DFT results

When Pt3SeS3Te2 (P3m1) (P3m1 order with 0% unlike pairs) is calculated with PET-OMAD-S (machine-learned potential) (remark: doubtful: it includes the strain energy of another functional's geometry), the total energy minus that of the P3m1 configuration in which 33% of pairs are unlike is 10.33 meV per atom.